CuPt-ordered In0.5Al0.5P
functional: PET-OMAD-S (machine-learned potential)
volume: 23 Å³/atom